DFT results

We ran PBE0-D3(BJ)/SMD//B3LYP-D4 on the aqueous cleavage of the B-N bond of B(OH)2-NHB(NH2)2 (a cluster model of boron nitride) by water (helped by H3PO4) (3 further explicit waters, etchant at 1 mol/L, associative path) (remark: this method missed its lab check) and found that its Gibbs energy of the reactant complex relative to the separated reactants (25 °C) is -12.6 kJ/mol, its Gibbs energy of the first transition state relative to the separated reactants (B-O forms, 25 °C) is 36.7 kJ/mol, its Gibbs energy of the first intermediate relative to the separated reactants (adduct, 25 °C) is 12.8 kJ/mol, its Gibbs energy of the second intermediate relative to the separated reactants (adduct, 25 °C) is -1.4 kJ/mol, its Gibbs energy of the third transition state relative to the separated reactants (B-N breaks, 25 °C) is 15.7 kJ/mol and its Gibbs energy of the product complex relative to the separated reactants (25 °C) is -32.2 kJ/mol.